{"formula": "ScHBrI", "sg": "R3m", "xc": "DFT (LDA)", "formation energy per atom [eV atom⁻¹]": -1.66}